First-principles data

compound & system & theory & remark & result \\
\hline
H$_{3}$PO$_{4}$-assisted hydrolysis of the Si–H bond in SiF$_{3}$-H in aqueous solution & 3 additional explicit water molecules, 1 M etchant, associative mechanism & ωB97M-V/C-PCM//B3LYP-D4 & this method missed its lab check & G$_{rel}$ of the reactant complex (RC) at 25 °C, with the infinitely separated reactants set to zero 36.7 kJ mol⁻¹; ΔG$_{TS1}$ referenced to the separate reactants (Si–O bond making and H transfer, T = 25 °C) 55.5 kJ mol⁻¹; ΔG(INT) vs. separated reactants (adduct, 25 °C) 14.2 kJ mol⁻¹; free energy of the Si–H cleavage/H-transfer transition state TS2 at 25 °C relative to the reactants at infinite separation 70.9 kJ mol⁻¹; Gibbs free energy change from the separated reactants to the product complex at 25 °C -58.7 kJ mol⁻¹ \\
the aqueous cleavage of the Ge-O bond of Ge(GeH3)2(OH)-OGeH3 (a cluster model of germanium's native oxide) by HF & 3 further explicit waters, etchant at 1 mol/L, associative path & ωB97M-V/SMD//B3LYP-D4 & this method missed its lab check & G$_{rel}$ of the reactant complex (RC) at 25 °C, with the infinitely separated reactants set to zero 14.4 kJ mol⁻¹; ΔG$_{TS1}$ referenced to the separate reactants (Ge–F bond making and H transfer, T = 25 °C) 50.2 kJ mol⁻¹; ΔG(INT) vs. separated reactants (adduct, 25 °C) 13.6 kJ mol⁻¹; Gibbs free energy change ΔG on going from the separated reactants to the second TS (Ge–O scission) at 25 °C 15.0 kJ mol⁻¹; Gibbs free energy change from the separated reactants to the product complex at 25 °C 6.6 kJ mol⁻¹ \\